DFT results

## K2O (#147), (0001) face, thickness t = 13.6 Å
SevenNet-0 (machine-learned potential) results
surface energy: -0.20 J/m2

## CaSiGe (#160), (11-20) face, thickness t = 7.8 Å
PBEsol results
surface energy: 0.99 J/m2

## B1 YBi, (110) face, thickness t = 13.2 Å
PBEsol results
surface energy: 1.05 J/m2

## AlBAs2 (#160), (11-20) face, thickness t = 13.0 Å
r2SCAN results
remark: doubtful: it includes the strain energy of another functional's geometry
surface energy: 0.62 J/m2

## PdCoO2 delafossite, (11-20) face, thickness t = 8.4 Å
LDA results
surface energy: 2.06 J/m2

## Zn5S2Se2Te (#44), (100) face, thickness t = 4.0 Å
PBEsol results
surface energy: 0.33 J/m2

## corundum-type Rh2O3, (0001) face, thickness t = 9.4 Å
PBE results
surface energy: 1.15 J/m2

## ScAlN2 (#156), (11-20) face, thickness t = 10.0 Å
PBE results
surface energy: 1.35 J/m2

## NiCuAl2 (#123), (110) face, thickness t = 8.3 Å
PBEsol results
remark: doubtful: it includes the strain energy of another functional's geometry
surface energy: 1.54 J/m2

## M'-YTaO4 (#13), (010) face, thickness t = 10.8 Å
PBE results
remark: doubtful: it includes the strain energy of another functional's geometry
surface energy: 0.62 J/m2

## monoclinic HfO2 (P21/c), (010) surface, 7.8 Å film
PET-OMat-S (machine-learned potential) results
surface energy: 2.45 J/m2

## vacancy-ordered double perovskite Cs2TeI6, (111) face, thickness t = 6.7 Å
PET-OMat-S (machine-learned potential) results
surface energy: 0.02 J/m2

## Ag (Fm-3m), (110) surface, 8.6 Å film
rev-vdW-DF2 results
remark: doubtful: it includes the strain energy of another functional's geometry
surface energy: 1.19 J/m2
measured: Ag (Fm-3m): mean surface energy = 1.12 J/m² (polycrystal)

## HfPtSi (#62), (001) face, thickness t = 11.3 Å
PET-OMAD-S (machine-learned potential) results
surface energy: 2.40 J/m2

## Cd5HgSe3Te3 (#8), (010) face, thickness t = 13.4 Å
PET-OMat-S+D3(BJ) (machine-learned potential) results
surface energy: 0.37 J/m2

## TaWN2 (#187), (11-20) face, thickness t = 5.8 Å
PBE results
surface energy: 2.18 J/m2

## beta-Si3N4 (P63/m), (0001) surface, 4.4 Å film
revPBE+D3 results
surface energy: 3.19 J/m2
measured: Si3N4 (phase not stated): mean surface energy = 1.8 J/m² (clean powder surface)

## InGaZnO4 (#160), (11-20) face, thickness t = 6.6 Å
PET-MAD-S 1.6 (machine-learned potential) results
surface energy: 1.22 J/m2

## ullmannite-type NiSbSe, (001) face, thickness t = 6.0 Å
PBEsol results
surface energy: 0.66 J/m2

## PtPdZn2 (Pmmm), (110) surface, 4.4 Å film
PBE results
remark: doubtful: it includes the strain energy of another functional's geometry
surface energy: 1.11 J/m2

## WP2 (C2/m), (100) surface, 3.7 Å film
AM05 results
remark: doubtful: it includes the strain energy of another functional's geometry
surface energy: 1.78 J/m2

## Hg2Zn3S4Se (#44), (010) face, thickness t = 4.0 Å
SCAN results
remark: doubtful: it includes the strain energy of another functional's geometry
surface energy: 0.30 J/m2

## CoNiSi2 (#26), (010) face, thickness t = 11.7 Å
PBE results
surface energy: 2.91 J/m2

## TiSi (#65), (100) face, thickness t = 3.6 Å
rVV10 results
remark: doubtful: it includes the strain energy of another functional's geometry
surface energy: 1.68 J/m2

## CdO (#225), (001) face, thickness t = 16.5 Å
PBE results
remark: doubtful: it includes the strain energy of another functional's geometry
surface energy: 0.45 J/m2
measured: CdO (Fm-3m): mean surface energy = 0.5 J/m² (rough surface enthalpy from heat of dissolution of powder, heat of solution calorimetry)

## Pd3Ag (#139), (100) face, thickness t = 3.9 Å
EAM (force field) results
surface energy: 1.45 J/m2

## cubic ScN, (001) face, thickness t = 6.8 Å
WC results
surface energy: 1.36 J/m2

## MgGeO2 (Pnma), (001) surface, 5.0 Å film
SevenNet-0 (machine-learned potential) results
surface energy: 0.27 J/m2

## LuTe (#194), (10-10) face, thickness t = 10.4 Å
PBEsol results
surface energy: 0.69 J/m2

## GaAlN2 (#156), (11-20) face, thickness t = 4.8 Å
PET-MAD-S 1.6 (machine-learned potential) results
surface energy: 2.25 J/m2

## SrSi2 (#212), (001) face, thickness t = 8.2 Å
PBEsol results
remark: doubtful: it includes the strain energy of another functional's geometry
surface energy: 0.96 J/m2

## CoNiGeSi (#11), (010) face, thickness t = 6.5 Å
SevenNet-0 (machine-learned potential) results
surface energy: 1.40 J/m2